DFT results

DFT (PBEsol) run on trigonal SrAg₂Se₂ in #164, on the lattice of SrAg2S2 (remark: without LO-TO splitting) finished: highest Γ-point phonon frequency = 192 cm⁻¹
DFT (PBEsol) run on trigonal K₂AgRhH₆ in #164 (remark: without LO-TO splitting) finished: highest Γ-point phonon frequency = 1829 cm⁻¹
PET-OMAD-S (machine-learned potential) run on tetragonal Ti₃Au in #123, -1% biaxial strain in the (001) plane (remark: without LO-TO splitting) finished: highest Γ-point phonon frequency = 255 cm⁻¹
r2SCAN meta-GGA run on tetragonal Sb₂CrO₂Se₃ in #139 (remark: without LO-TO splitting) finished: highest Γ-point phonon frequency = 432 cm⁻¹
DFT (PBEsol) run on triclinic Sb₃AsNb₄O₁₆ in #1 (remark: without LO-TO splitting) finished: highest Γ-point phonon frequency = 881 cm⁻¹
MACE-MPA-0 (machine-learned potential) run on rhombohedral NbIr₃Si₄ in #146 (remark: without LO-TO splitting) finished: highest Γ-point phonon frequency = 395 cm⁻¹
HSE06 hybrid DFT run on Y6WO12 in R-3, +2.4% uniaxial strain along [0001] (remark: without LO-TO splitting) finished: highest Γ-point phonon frequency = 802 cm⁻¹
r2SCAN meta-GGA run on orthorhombic Pt₃MgO₆ in #65 (remark: without LO-TO splitting) finished: highest Γ-point phonon frequency = 739 cm⁻¹
rVV10 run on SrPb2O2I2 in C2/m (remark: without LO-TO splitting) finished: highest Γ-point phonon frequency = 395 cm⁻¹
DFT-LDA run on tetragonal Tl₂AsBi in #122 (remark: without LO-TO splitting) finished: highest Γ-point phonon frequency = 186 cm⁻¹
PET-OMAD-S (machine-learned potential) run on hexagonal Ti₄GaC₂As in #187 (remark: without LO-TO splitting) finished: highest Γ-point phonon frequency = 629 cm⁻¹
MACE-MPA-0 (machine-learned potential) run on orthorhombic TaNb₂V₂Mo in #65 (remark: without LO-TO splitting) finished: highest Γ-point phonon frequency = 200 cm⁻¹